First-principles data

clean W(100), one impact of a neutral 25 eV He atom, normally incident, aimed 1.18 Å from a top-layer W atom and 1.37 Å from one 1.5 Å deep, substrate temperature 0 K, depths relative to the highest substrate atom, negative above it by r2SCAN molecular dynamics (remark: one trajectory, not a mean) => projectile kinetic energy Ek at time 12.3 fs 18.65 eV, projectile kinetic energy Ek at time 14.5 fs 15.70 eV, projectile kinetic energy Ek at time 24.7 fs 15.39 eV, projectile kinetic energy Ek at time 31.7 fs 3.01 eV, projectile kinetic energy Ek at time 33.1 fs 10.40 eV, projectile kinetic energy Ek at time 45.1 fs 19.58 eV